Formula  Space group  Method  Largest local moment [μB]  Saturation magnetic polarisation J_s [T]  Absolute spin polarisation at the Fermi level [%]  Ferromagnetic stabilization energy relative to the lowest competing magnetic order [meV per magnetic atom]
FeHf  Pm-3m  r2SCAN  0.92  0.00  0.00  -13.6